a-InGaZnO$_4$ (low density, 4.75 g/cc), H on metal at an O vacancy holding two H (charge 0) by HSE06 on r2SCAN geometries (remark: such values missed their lab check, which had only other elements; a learned potential made the glass) → site-averaged ²H NMR quadrupolar coupling magnitude C_Q (16 sites) 0.063 MHz, smallest absolute ²H quadrupole coupling constant C_Q among 16 sites 0.031 MHz, largest absolute ²H quadrupole coupling constant C_Q among 16 sites 0.097 MHz, standard deviation (1σ) of the magnitude of the ²H quadrupolar coupling constant C_Q over 16 sites 0.019 MHz, size of the quadrupole coupling C_Q of ²H (mean over the 3 sites where it's bonded to 1 Ga and 1 Zn) 0.078 MHz, size of the quadrupole coupling C_Q of ²H (mean over the 3 sites where it's bonded to 1 In and 1 Zn) 0.057 MHz